Simulation summary

compound & system & method & remark & Fermi level, counted upwards from the conduction band minimum, at which the ion takes two electrons and parts into a neutral O vacancy and a distant ion (charge +1) [eV] \\
\hline
fluorine substituting for oxygen in amorphous InGaZnO$_{4}$ & oxygen site, original nearest neighbors: Ga 2.02 Å, In 2.11 Å, In 2.16 Å, In 2.29 Å & DFT (r2SCAN) & a learned potential made the glass; not checked against measurements; one site in one model & 0.83 \\